Crystal; Space group; Theory; Result; expt.
Cu2ScAlS4; I-42m; r2SCAN; "density 3.477 g/cm³; mean distance to the nearest neighbour 2.298 Å; lattice constant a 5.491 Å; lattice constant c 10.37 Å; mean distance from the Sc site to its 4 nearest neighbours 2.464 Å"; -
Sn2Si4GeC; Cmm2; r2SCAN; "density 4.361 g/cm³; mean distance to the nearest neighbour 2.221 Å; lattice constant a 7.678 Å; lattice constant b 7.794 Å; lattice constant c 5.528 Å; mean distance from Si to its nearest neighbour 2.185 Å"; -
FeInBr6; P-1; HSE06; "density 4.790 g/cm³; mean distance to the nearest neighbour 2.575 Å; lattice constant a 6.616 Å; lattice constant b 6.616 Å; lattice constant c 7.066 Å; mean distance from the Br site to its 2 nearest neighbours 2.633 Å"; -
LiBeAs; P63/mmc; r2SCAN; "density 3.868 g/cm³; mean distance to the nearest neighbour 2.472 Å; lattice constant a 4.089 Å; lattice constant c 5.388 Å; mean distance from the Be site to its 12 nearest neighbours 2.714 Å"; LiBeAs (ZrSiS type, P4/nmm): density 3.41 g/cm³ (single crystal)
Ta2AgLiS6; R3; r2SCAN; "density 5.599 g/cm³; mean distance to the nearest neighbour 2.359 Å; lattice constant a 6.368 Å; lattice constant c 16.95 Å; mean distance from the S site to its first shell of neighbours 2.521 Å"; -
Cd4Au; I4/mmm; r2SCAN; "density 10.39 g/cm³; mean distance to the nearest neighbour 2.873 Å; lattice constant a 3.753 Å; lattice constant c 14.68 Å; mean distance from the Cd site to its 12 nearest neighbours 3.142 Å"; -
Sr2SiO4 (strontium orthosilicate); I4/mmm; HSE06; "density 5.289 g/cm³; mean distance to the nearest neighbour 2.027 Å; lattice constant a 3.703 Å; lattice constant c 12.24 Å; mean distance from the Si site to its 6 nearest neighbours 1.831 Å"; Sr2SiO4 (phase not stated): density 4.5 g/cm³
NbTaV; I4mm; PBEsol; "density 11.19 g/cm³; mean distance to the nearest neighbour 2.712 Å; lattice constant a 3.166 Å; lattice constant c 9.618 Å; mean distance from the V site to its 14 nearest neighbours 2.923 Å"; -
VZnGa2; P4/mmm; r2SCAN; "density 7.454 g/cm³; mean distance to the nearest neighbour 2.698 Å; lattice constant a 3.921 Å; lattice constant c 3.706 Å; mean distance from the V site to its 12 nearest neighbours 2.723 Å"; -
RhCoW2; Pmm2; r2SCAN; "density 15.92 g/cm³; mean distance to the nearest neighbour 2.651 Å; lattice constant a 2.697 Å; lattice constant b 4.344 Å; lattice constant c 4.715 Å; mean distance from the Rh site to its 12 nearest neighbours 2.697 Å"; -
Al2B3P4N; R3m; r2SCAN; "density 2.686 g/cm³; mean distance to the nearest neighbour 1.964 Å; lattice constant a 3.370 Å; lattice constant c 42.29 Å; mean distance from the N site to its 4 nearest neighbours 1.896 Å"; -
Al3Au5; Cmmm; r2SCAN; "density 13.47 g/cm³; mean distance to the nearest neighbour 2.720 Å; lattice constant a 6.829 Å; lattice constant b 8.766 Å; lattice constant c 4.391 Å; mean distance from the Au site to its first shell of neighbours 2.896 Å"; -